1. amorphous HfO2 with a surface fluorine density of 6.7 nm⁻², C atom (bonded to 3 H and Si; one of 3 alike) of intact adsorbed SiMe3(NMe2), surface coverage 0.84 nm⁻²: r2SCAN+rVV10 (remark: one small patch, and a learned potential made the glass; the surface is metastable, as it has a lower form) bond length C-H 1.09 Å, bond length C-Si 1.87 Å, height above the adsorbate-free surface's top heavy atom 1.8 Å
2. clean (110) surface of NiAl, C atom (bonded to 3 H and C) of intact adsorbed HNEtMe, surface coverage 1.08 nm⁻²: r2SCAN+rVV10 bond length C-H 1.09 Å, bond length C-C 1.52 Å, height above the adsorbate-free surface's top heavy atom 4.4 Å
3. corundum (aluminum(III) oxide), H_i-C_Al associate, q = 0, point group C3: PBEsol at r2SCAN's lattice bond length C-H (at the defect) 1.058 Å
4. clean (100) surface of TiN, C atom (in C5H9O2; bonded to 3 H and C; one of 3 alike) of reacted tBuCOOH (split into C5H9O2 (on Ti) and H (on Ti)), surface coverage 0.86 nm⁻²: r2SCAN+rVV10 (remark: other products may be lower) bond length C-H 1.09 Å, bond length C-C 1.54 Å, height above the adsorbate-free surface's top heavy atom 4.3 Å